Within ωB97M-V/SMD//B3LYP-D4 with no outer waters, [MoO(O$_{2}$)$_{3}$]²⁻ in aqueous solution (roughly pentagonal bipyramidal, singlet, ligand bound by 6 O; ligand, in any protonation state: peroxide) is found to have a lowest Wiberg bond order from Mo to the ligand's O of 0.52, a highest Wiberg bond order from Mo to the ligand's O of 0.69 and a Wiberg bond index between molybdenum and the oxo oxygen of 1.67.